When an atomically thin sheet of ordered PbSe₀.₅S₀.₅ is calculated with DFT-PBE (remark: doubtful: the cell and its end members may not have kept one structure), the energy of mixing from PbSe and PbS as such sheets is 9.506 meV/atom.
When an atomically thin sheet of ordered PbSe₀.₂₅S₀.₇₅ is calculated with DFT-PBEsol (remark: doubtful: the cell and its end members may not have kept one structure), the energy of mixing from PbSe and PbS as such sheets is 8.028 meV/atom.